DFT results

Y2Zr4C5F2 [R-3m]
functional: r2SCAN+rVV10
calculated band gap: 0.00 eV

TaCu$_3$Te$_4$ [P$\bar{4}$3m]
functional: the study of doping limits (r2SCAN+rVV10, against HSE06's band edges)
p-type doping limit relative to the valence band maximum: -0.29 eV
n-type doping limit (E$_{CBM}$ − E$_F$): 0.25 eV

Al$_2$Sr$_2$C$_2$O [R$\bar{3}$m]
functional: HSE06
calculated minimum direct energy gap: 2.21 eV

MgNa$_2$SbBr [P4/nmm]
functional: HSE06 with spin-orbit coupling
calculated band gap: 1.58 eV

Cu$_2$GeO$_3$ [P6$_3$/m]
functional: r2SCAN
net spin moment: 0.00 Bohr magnetons per atom

MoW$_3$Ga$_2$Cu$_2$O$_{16}$ [P1]
functional: HSE06
V/N: 11.0 A^3/atom

NiN$_2$O$_6$ [P3$_2$21]
functional: r2SCAN+U+rVV10
formation energy: -0.51 eV atom⁻¹
lab value: NiN2O6 (phase not stated): formation enthalpy = -99.2 kcal/mol (298 K)

GaRhNb$_6$ [Pm$\bar{3}$]
functional: r2SCAN
net spin moment: 0.00 Bohr magnetons per atom

MgO [P6$_3$/mmc]
functional: r2SCAN
density: 3.59 g/cm3
formation energy ΔE$_{cp}$ relative to the most competing phases: 41 meV atom⁻¹
cohesive energy per atom: 5.21 eV atom⁻¹
lab value: MgO (Fm-3m): cohesive energy = 242 kcal/mol, or 5.25 eV per atom (heat of vaporization); MgO (periclase, Fm-3m): density = 3.58 g/cm³ (298 K)

CdCu$_2$SiS$_4$ [Pnma]
functional: r2SCAN+rVV10
elastic shear modulus: 26 GPa
Young's modulus E: 70 GPa

Al$_8$Co$_3$MgO$_{16}$ [P$\bar{4}$m2]
functional: r2SCAN+U
net spin moment: 0.00 Bohr magnetons per atom

Mg$_2$SbBO$_6$ [Pnma]
functional: r2SCAN
density: 4.65 g/cm3
cohesive energy per atom: 5.35 eV atom⁻¹